Calculated properties

harmonic transition-state theory on optB88-vdW//rev-vdW-DF2 run on transfer of one oxygen atom from HCOOH* to the surface, leaving CHOH*, on Ru(101̄5) initially covered with 1.8 EtCp groups/nm², slab area 1.69 × 10⁻¹⁴ cm² per cell (remark: the same calculation in rev-vdW-DF2 missed its lab check on clean surfaces' barriers; any barrier to entering the layer is left out) finished: log10 of the reaction probability per collision from the gas (300 °C, if the layer doesn't block it) = -0.1
ωB97X-D3(BJ) run on homogeneous gas reaction in which Ta(CH₃O)₅ and SiH₂Cl₂ swap ligands to yield Ta(CH₃O)₄Cl and SiH₂ClOCH₃ finished: Ta-Cl distance (new bond in the first product) = 2.39 Å, Ta-Cl Mayer bond order (new bond in the first product) = 0.93, Hirshfeld charge on the Ta in the first product = 0.82 e, Si-O distance (new bond in the second product) = 1.63 Å, Si-O Mayer bond order (new bond in the second product) = 1.20, Hirshfeld charge on the Si in the second product = 0.41 e
DFT-PBEsol run on Ge(100)-(2×1), with one OH and one H on each dimer, and every OH on the same side of the row, band of the Ge-O stretch of O bonded to Ge and Mo (mixed with the Mo-O stretch of O bonded to Ge and Mo; one mode per cell) at the reacting site after the step O-H* + MoO2Cl2 → O-MoO2Cl* + HCl, 1.3 nm² cell (remark: the product may have lower forms) finished: harmonic wavenumber = 449 cm-1
DFT-r2SCAN run on Ga-Zn-O in the amorphous phase (Ga:Zn at. ratio 1:1), O atom (bonded to 1 Ga and 3 Zn; 3.11 Å from the defect) at an O vacancy (charge 0; the missing O was bonded to 1 Ga and 3 Zn; nearest metals Zn at 1.4 Å, Zn at 1.8 Å, Zn at 2.1 Å, Ga at 2.2 Å and Ga at 3.5 Å) (remark: not checked against measurements; a learned potential made the glass; with the core hole its sign may differ) finished: initial-state O 1s binding-energy shift (relative to its element's mean in the defect-free film) = 0.26 eV, initial-state O 1s binding-energy shift (relative to the same atom without the defect) = 0.05 eV
PBE0-D3(BJ)/SMD//B3LYP-D4 run on aqueous oxidation of the Si-Ge bond of Si(OH)-Ge at a corner of a ten-atom cage cut from silicon and capped with H, as on a (111) face, with Si elsewhere (a cluster model of SiGe) by HO2⁻, 3 additional explicit water molecules, 1 M etchant, stepwise oxidation (remark: this method missed its lab check) finished: Gibbs energy of the reactant complex relative to the separated reactants (25 °C) = -22.3 kJ/mol, Gibbs energy of the first transition state relative to the separated reactants (Si-O forms, 25 °C) = 27.7 kJ/mol, Gibbs energy of the intermediate relative to the separated reactants (adduct, 25 °C) = -0.2 kJ/mol, Gibbs energy of the second transition state relative to the separated reactants (Ge-O forms, Si-Ge breaks and O-O breaks, 25 °C) = 12.2 kJ/mol, Gibbs energy of the product complex relative to the separated reactants (25 °C) = -414.1 kJ/mol
DFT-PBEsol run on cubic nickel monoaluminide [Pm3̄m], Nb randomly substituted for Al, defect concentration 12% on the Al sublattice, 6.1 per 100 sites overall, FM starting configuration finished: root-mean-square displacement of the atoms from their lattice sites = 0.07 Å, largest principal strain against the perfect crystal at equal volume (in any cell, uncertain by up to 2 points) = 1.3 %
DFT-r2SCAN run on tetragonal copper dialuminide (001) surface [I4/mcm], C16 structure, 16.8 Å slab, relaxed in the 1×1 cell, cut between atomic planes 1.20 Å apart, with Cu outermost on one side and Al on the other, on the side cut with Al outermost, for the Cu atom 0.94 Å below the outermost atom finished: shortest Cu-Cu distance = 2.446 Å
harmonic transition-state theory on optB88-vdW//rev-vdW-DF2 run on SiH₂Cl₂* → SiHCl₂* + H* on TaSi₂(101̄2), Si-terminated, 3.9 N(CH₃)₂ nm⁻² precoverage, slab area 1.53 × 10⁻¹⁴ cm² per cell (remark: the same calculation in rev-vdW-DF2 missed its lab check on clean surfaces' barriers; the layer rearranges into a higher form than its reference, and a lower one may exist; the surface itself rearranges; getting through the layer probably has a higher barrier) finished: log10 of the backward rate constant in s⁻¹ (300 °C, per site at unit coverages) = 8.6
PBEsol (partly with r²SCAN force constants) + T-matrix run on alpha-alumina, O-site C, charge state -2 (remark: not checked against measurements; the defect's scattering is probably a little low; a charged defect's resonance can depend on the cell's size; the change in the bonds probably reaches beyond the atoms calculated) finished: lowest resonant phonon-scattering frequency (sharp or broad, from the scattering phase shifts) = 7.0 THz
DFT-r2SCAN run on hexagonal La2O3 [P-3m1], Be on La's site next to a vacancy of La, in the lowest form on its migration path (remark: the pair may not be bound; a rival form or path lies close; not checked against measurements) finished: lowest principal value of the elastic dipole (positive if it expands the crystal) (charge -4, Fermi level at the valence band top) = -4.6 eV, middle principal value of the elastic dipole (positive if it expands the crystal) (charge -4, Fermi level at the valence band top) = 1.0 eV, highest principal value of the elastic dipole (positive if it expands the crystal) (charge -4, Fermi level at the valence band top) = 8.2 eV
r²SCAN on r²SCAN+rVV10 geometries run on GeS₂ with an amorphous structure, one NH3 molecule, site of lowest insertion energy in one supercell, nearest atom of the unperturbed glass 2.14 Å from its center, tightest contact N–Ge 1.99 Å (remark: not checked against measurements; a learned potential made the glass; bonds of the glass change) finished: solution energy (from the free gas, negative if bound) = -0.70 eV
r²SCAN molecular dynamics run on initially clean W(110) surface with Cl at a coverage of 3.5 × 10¹⁴ cm⁻², recoil ejection of WCl from the surface, 12.74 eV outward recoil normal to the surface applied to all of WCl including shared ligands, one trajectory, 10 W-W and 2 Cl-W bonds to the surface, W 1.91 Å below the highest atom, A = 0.85 nm², T = 0 K finished: largest displacement in the slab (as the WCl comes clear) = 0.18 Å